DFT results

Formula, Symmetry, Case, Method, "Bond distance r_Ga–As (bond with the largest elongation, shear strain 0%) [angstrom]", "Bond distance r_Ga–As (bond with the largest elongation, shear strain 1.4%) [angstrom]", "Bond distance r_Ga–As (bond with the largest elongation, shear strain 3.5%) [angstrom]", "Bond distance r_Ga–As (bond with the largest elongation, shear strain 7%) [angstrom]", "Bond distance r_Ga–As (bond with the largest elongation, shear strain 10.5%) [angstrom]", "Bond distance r_Ga–As (bond with the largest elongation, shear strain 14%) [angstrom]"
GaAs, F-43m, "ordered substitutional alloy with Mn occupying 1/8 of the Ga sites, F-43m Ga7MnAs8 cell, zero net charge, (111)[11-2] shear deformation with all other strains free to relax", r2SCAN, 2.463, 2.463, 2.464, 2.467, 2.472, 2.478